orthorhombic ZnSn3O4 (space group Cmmm); SevenNet-l3i5 (machine-learned potential) (remark: doubtful: it relaxed to a cell whose proportions differ from the given one's by over 8%); ΔHf -0.9 eV per atom
Mg2CdZn3O6 (space group Pm); GGA-PBE; ΔHf -1.7 eV per atom
hexagonal Ir6YLuBC3 (space group P-6m2); RPBE; ΔHf -0.1 eV per atom
Rb2Au2IBr5 (space group P1); MS2 (remark: doubtful: it includes the strain energy of another functional's geometry); ΔHf -0.9 eV per atom